| crystal | symmetry | case | method | remark | me* [m_e] |
|---|---|---|---|---|---|
| W2S3Se | P3m1 | - | GLLB-SC | - | 0.51 |
| ordered Zn0.5Hg0.5HfO3 | R-3 | 2 + 2 superlattice | DFT (PBEsol) | - | 0.39 |
| ordered In0.25Ga0.5Al0.25As0.5P0.5 | Pm | 1 + 1 superlattice | DFT (PBEsol) | - | 0.08 |
| NaLiTaNbO6 | R3 | 2 + 2 superlattice | DFT (PBE) | doubtful: the result may have an error that comes from the set-up or the analysis | 1.03 |
| A-type Lu2O3 | P-3m1 | - | mBJ | - | 0.51 |
| ScInGaN3 | Cm | - | DFT (PBE) | - | 0.20 |
| WMoSe2Te2 | P3m1 | - | PBE+D3(BJ) | - | 0.46 |
| GaPO4 | C2221 | - | DFT (PBE) | - | 0.54 |